[r²SCAN+rVV10] vacuum-separated Hf₀.₅Zr₀.₅O₂ (111) slab containing 5 cation planes and constructed from the non-centrosymmetric orthorhombic structure (space group Pca2_1), c-axis polarization, alternating hafnium and zirconium planes, uptake of 4 H₂O per face, negative face gaining 1 H⁺ from the positive face, both per 45 Å² cell (remark: not checked against measurements): Δd_1,2/d_bulk (cation layers counted from the positive-polarization face) = -0.5 %, Δd_2,3/d_bulk (cation layers counted from the positive-polarization face) = -0.3 %, Δd_3,4/d_bulk (cation layers counted from the positive-polarization face) = -0.1 %, Δd_4,5/d_bulk (cation layers counted from the positive-polarization face) = -0.3 %
[r²SCAN+rVV10] vacuum-separated ZrO₂ (001) slab containing 8 cation planes and constructed from the non-centrosymmetric orthorhombic structure (space group Pca2_1), uncapped film with its in-plane lattice relaxed, polar direction c, areas of the unrelaxed cut, sides named by that cut's polarization (remark: this method missed its lab check; the film left that phase as it relaxed, and what it became depends on the search): Δd_1,2/d_bulk (cation layers counted from the positive-polarization face) = 3.4 %, Δd_2,3/d_bulk (cation layers counted from the positive-polarization face) = 6.6 %, Δd_3,4/d_bulk (cation layers counted from the positive-polarization face) = 3.9 %, Δd_4,5/d_bulk (cation layers counted from the positive-polarization face) = 6.0 %, Δd_5,6/d_bulk (cation layers counted from the positive-polarization face) = 3.8 %, Δd_6,7/d_bulk (cation layers counted from the positive-polarization face) = 6.6 %
[r²SCAN+rVV10] unsupported 3-cation-layer HfO₂ (100) slab cleaved from the antipolar Pbca phase, indices in the a, b, c = 10.0, 5.2, 5.0 Å setting, adsorbate-free (remark: this method missed its lab check; it may have no barrier to the lower form; only metastable): percentage change from bulk in the separation of cation layers 1 and 2 (labelled from the surface whose vacuum level is higher) = -1.1 %, percentage change from bulk in the separation of cation layers 2 and 3 (labelled from the surface whose vacuum level is higher) = -0.8 %